Calculated properties

When a sheet of GeS (+0.8% uniaxial strain in its plane, at right angles to a shortest lattice vector) is calculated with DFT (PBE), the electron affinity is 3.24 eV.
When a sheet of GeSeSnTe (uniaxial strain of +2% parallel to the shortest primitive vector) is calculated with HSE06@PBE (remark: doubtful), the electron affinity is 3.92 eV.
When a sheet of HfSnS4 is calculated with RPBE, the electron affinity is 6.32 eV.
We ran r2SCAN meta-GGA on a sheet of ordered GaTe0.5Se0.5 (uniaxial strain of +2% parallel to the shortest primitive vector) (remark: doubtful) and found that its electron affinity is 4.36 eV.
We ran HSEsol on a sheet of ZrSSe (remark: doubtful) and found that its electron affinity is 5.52 eV.
When a sheet of ClCrP (in-plane uniaxial ε = +2%, ⊥ shortest lattice translation) is calculated with DFT (PBEsol) (remark: doubtful), the electron affinity is 5.39 eV.
When a sheet of O8Sn3V2 is calculated with r2SCAN+rVV10, the electron affinity is 3.54 eV.
When a sheet of ordered GeS0.5Se0.5 is calculated with HSE06@PBE, the electron affinity is 3.07 eV.
We ran DFT (PBEsol) on a sheet of BiSbSeTe2 and found that its electron affinity is 4.48 eV.
When a sheet of YCl3 is calculated with DFT (PBE), the electron affinity is 3.26 eV.
When a sheet of WMoSe3Te (+0.75% uniaxial strain in its plane, at right angles to a shortest lattice vector) is calculated with DFT (PBE) (remark: doubtful), the electron affinity is 4.03 eV.
We ran DFT (PBEsol) on a sheet of Al6Se5S (+0.5% biaxial strain in its plane) and found that its electron affinity is 3.97 eV.
We ran HSE06@PBE on a sheet of stannous selenide (SnSe) and found that its electron affinity is 3.19 eV.
We ran DFT (PBE) on a sheet of CrO6W (biaxial in-plane strain ε = +3%) (remark: doubtful) and found that its electron affinity is 8.24 eV.
We ran DFT (PBEsol) on a sheet of lead monoselenide (PbSe) (fixed SnSe cell) and found that its electron affinity is 3.15 eV.
We ran rSCAN on a sheet of AlBSb2 and found that its electron affinity is 4.08 eV.
We ran DFT (PBE) on a sheet of Hf3Se5Te (uniaxial strain of +0.8% parallel to the shortest primitive vector) and found that its electron affinity is 4.87 eV.
When a sheet of Ga3Se2S is calculated with HSE06@PBE, the electron affinity is 3.67 eV.
When a sheet of Al2As3Bi2I3 is calculated with r2SCAN meta-GGA (remark: doubtful), the electron affinity is 4.11 eV.
When a sheet of ordered GaSe0.5S0.5 is calculated with HSE06@PBE (remark: doubtful), the electron affinity is 3.25 eV.
We ran optB86b-vdW on a sheet of SiPS3 and found that its electron affinity is 4.12 eV.
When a sheet of Ga2S3TeTl2 is calculated with HSE06 hybrid DFT (remark: doubtful), the electron affinity is 4.88 eV.
When a sheet of molybdenum(IV) oxide (MoO2) (biaxial in-plane strain ε = +4%) is calculated with RPBE, the electron affinity is 6.15 eV.
When a sheet of Sb2SeTe2 (uniaxial strain of +0.75% parallel to the shortest primitive vector) is calculated with WC (remark: doubtful), the electron affinity is 4.11 eV.